r²SCAN+rVV10 predicts that orthorhombic Pca2₁ Hf0.5Zr0.5O2 (film orientation (111), biaxial strain -2%, one Hf16Zr16O64 SQS, switching path: uniform, via tetragonal) has a V/N_cation at the transition state of 33.22 Å^3 and a calculated VBM–CBM gap (at the transition state) of 4.89 eV.
a collision-limit estimate on CCSD(T)//PBE0-D3(BJ) gives the gas-phase reaction B(CF3)3 → B(CF3)2 + CF3 (remark: not checked against measurements) a log10 of the upper-bound first-order rate constant (s⁻¹) in the high-pressure limit at 200 °C of -26.3, a log10 of the upper-bound first-order rate constant (s⁻¹) in the high-pressure limit at 300 °C of -18.2 and a log10 of the upper-bound first-order rate constant (s⁻¹) in the high-pressure limit at 400 °C of -12.6.
HSE06 on r²SCAN geometries predicts that a Ga atom (bonded to 6 O; 3.43 Å from the defect) at interstitial H (charge -1; as H on metal; nearest metals In at 1.8 Å, Ga at 2.1 Å, In at 2.3 Å, Ga at 3.3 Å and In at 3.4 Å) in a-InGaO (In:Ga = 1:1) (remark: such values missed their lab check; a learned potential made the glass; usually not the lowest form at this charge) has a gallium-71 quadrupolar coupling C_Q of 18.5 MHz.
PBEsol + Boltzmann transport with a constant relaxation time gives WTe2 (Pmn21) (r2SCAN structure, axes a < b < c) (remark: the same calculation in r2SCAN missed its lab check on Hall coefficients for a constant mean free path; without dispersion, so weakly bound layers or chains may lie too far apart; its Fermi surface is small, so slight doping could change this greatly; so anisotropic that a polycrystal's value can lie far from the mean) an ordinary low-field Hall coefficient R_H for B ∥ a at 295 K (negative for electrons) of -124 ×10⁻¹⁰ m³/C, an ordinary Hall coefficient R_0 at 295 K in a weak field parallel to b (negative for electron-like carriers) of -156 ×10⁻¹⁰ m³/C, an ordinary part of the weak-field Hall coefficient at 295 K for H//c (R_H < 0 if electron-like) of -158 ×10⁻¹⁰ m³/C and an ordinary Hall coefficient R_0 in the weak-field limit at 295 K, averaged over directions (negative for electron-like carriers) of -146 ×10⁻¹⁰ m³/C.
RPBE ΔSCF on r²SCAN+rVV10 geometries gives a C atom (bonded to H, 2 C and Co; one of 6 alike) of intact adsorbed CoCp2 on bare RuAl (110) substrate (adsorbed at an areal density of 1.00/nm²) (remark: not checked against measurements; partly dissociated, with a bond stretched by over 18%; at best metastable, as a reacted form is lower) a C 1s binding energy shift relative to C bonded to 4 H in gas-phase CH4, with the work function of the adsorbate-free surface added of -1.87 eV.
ωB97M-V/SMD//B3LYP-D4 gives the first intermediate in the aqueous oxidation of the In-P bond of InCl2(H2O)-PH2 (a cluster model of InP) by H2O2 (3 further explicit waters, etchant at 1 mol/L, multistep oxidation; at this point: with the bond whole and no new group other than water on the metal) a Wiberg bond order between the central In and the leaving P of 0.47, an IAO net charge q(In) of the central atom of 1.22 e and a net atomic charge of the leaving P from IAO population analysis of 0.21 e.
PBEsol on r²SCAN+rVV10 geometries predicts that a vacuum-separated Hf0.5Zr0.5O2 (011) slab containing 8 cation planes and constructed from the non-centrosymmetric orthorhombic structure (space group Pca2_1) (polarization along the c axis, alternating Hf/Zr layers, OH⁻ added to the positive side and H⁺ to the negative side, 2 of each per 37 Å² surface cell) (remark: not checked against measurements; includes the effect of the field from its faces' net charge) has a surface excess energy per unit area relative to the parent crystal and gaseous H2O at 0 K, averaged over both sides of 0.961 J m⁻² and a ΔE vs. bulk m-phase (P21/c) and free H2O at 0 K of 336.1 meV per cation.
r2SCAN gives substitutional S on the O site paired with the O self-interstitial (S_O–O_i) in quartz (silicon(IV) oxide) (P3221) (charge -2, atom: O with 2 Si at 1.59 to 1.74 Å, part of the defect) a ground-state Bader charge of O of -1.62 e and a Bader charge difference Δq of O (defective minus pristine crystal) of 0.00 e.
r²SCAN+rVV10 on r²SCAN geometries gives an extra Ca atom in hydrogenated amorphous carbon (a-C:H) with 36% H (mean over cells' lowest sites) (remark: not checked against measurements; the glass is a bond-switching model; charge or spin leaves the guest in some cells) an ε(2+/+) − E_v of 0.01 eV.
PBEsol predicts that the band of the umbrella of CH3 bonded to C (3 modes per cell) at the reacting site after the step Si-H* + Hf(NEtMe)4 → Si-Hf(NEtMe)3* + HNEtMe on (2×1)-reconstructed Si(100) surface with each dimer atom capped by a single H (computational cell 1.2 nm² in area) (remark: the product may have lower forms) has an intensity-weighted centroid of the harmonic frequencies of 1325 cm-1.
HSE06 predicts that a near-interface O vacancy in the nitrided SiO2/4H-SiC system on the polar (0001) and (000-1) faces (4.6 Å inside amorphous SiO2 from interface 1 between nitrided SiO2 and the (0001) Si face of 4H-SiC, 2-fold Si-coordinated site) (remark: one site in one model) has a total spin magnetic moment (q = +2) of 0.00 μ_B and a smallest Si-Si interatomic distance across the vacant site (charge state +2) of 5.23 Å.
RPBE on r²SCAN geometries gives substitutional Ta on the Mo site (Ta_Mo) in moly disilicide (I4/mmm) (remark: not checked against measurements; may not be converged with the cell's size) a solution energy of Ta relative to bulk Ta and bulk Mo of 0.38 eV.
transition-state theory on optB88-vdW//r²SCAN+rVV10 predicts that aniline adsorbed on Cu2O(100) surface bearing 5.6 bridging OH groups per nm², representing the native oxide of copper (1.43 nm² of surface per supercell) (remark: not checked against measurements) has an E_a(molecular desorption, 250 °C) in the Arrhenius rate law of 0.80 eV, a log10(k_des/s⁻¹) for molecular desorption at 150 °C of 7.9, a log10(k_des/s⁻¹) for molecular desorption at 250 °C of 9.7, a log10(k_des/s⁻¹) for molecular desorption at 350 °C of 10.9 and a log10(k_des/s⁻¹) for molecular desorption at 450 °C of 11.8.
r²SCAN with HSE06 band edges gives substitutional Zr on the Mg site (Zr_Mg) in MgZn7Se8 (F-43m) (ordered alloy) (remark: less sure for a partly filled d or f shell; the host's gap may be too narrow) an ε(2+/+) − E_v of 1.50 eV, an E_c − ε(2+/+) of 0.99 eV, an ε(+/0) − E_v of 2.32 eV and an E_c − ε(+/0) of 0.18 eV.
PBEsol ΔSCF on r²SCAN+rVV10 geometries gives a surface Al atom (bonded to 6 Ni and 4 Al, and to O of the adsorbate; level with the adsorbate-free surface's top heavy atom; one of 2 alike) beside intact adsorbed acetone on bare NiAl (110) substrate (adsorbed at an areal density of 1.08/nm²) (remark: its lab check passed, but had no case like this) a binding energy offset of the aluminum 2p3/2 photoemission peak from the substrate's own peak of 0.42 eV.
TASK on r²SCAN geometries gives ZnO:Nb (P63mc, [Nb] = 2.6×10²¹ cm⁻³, 6.25% of Zn sites) (periodically repeated neutral dopants, lattice constants fixed at the undoped r2SCAN values, no SOC) (remark: the same calculation in HSE06 missed its lab check) a calculated band-gap change ΔE_g for jellium electron doping of the pure host to the same carrier concentration of -0.145 eV, an absorption-edge upshift ΔE (undoped host + jellium, same electron concentration n) of 1.833 eV, an optical effective mass m*_opt of the dopant-free host with as many extra electrons and a uniform neutralizing background of 0.556 m₀ and an unscreened plasma frequency of the undoped host with the same number of electrons in a jellium background of 2.56 eV.